formula, symmetry, system, method, remark, result
HfZr2WF12, R-3m, -, PBE, doubtful: it includes the strain energy of another functional's geometry, formation energy from the elements -2.92 eV/atom
orthorhombic AlGa4As5, "Imm2, orthorhombic", -1.5% [100] uniaxial strain, SevenNet-0 (machine-learned potential), -, E(ε) − E(0) 1.268 meV/atom; σ_uniaxial (tensile > 0) -1.146 GPa
TaSi3Ge4, P-4m2, -, MACE-MPA-0 (machine-learned potential), -, GH 23.99 GPa; polycrystalline Young's modulus (Hill) 64.28 GPa; C11 97.91 GPa; C12 34.60 GPa; C13 60.24 GPa; C33 107.5 GPa
rhombohedral PdBi, "R-3m, rhombohedral", -, r2SCAN, doubtful: it includes the strain energy of another functional's geometry, total-energy difference E − E_Cmc21 141.1 meV/atom